Calculated properties

DFT (r2SCAN) predicts that orthorhombic Co$_5$PtTi$_6$ in Immm, #71 has a G of 82.5 GPa, a tensile modulus of 213 GPa, a ν of 0.29, a ρ of 7.79 g/cm^3, a hydrostatic bulk modulus of 169 GPa and an A^U of 0.04. DFT (r2SCAN) predicts that Mn2FeNi in P4mm has a width of the hyperbolic frequency range of 0.00 eV and a mean ε2 over 800–2500 nm (interband only, no Drude term) of 56.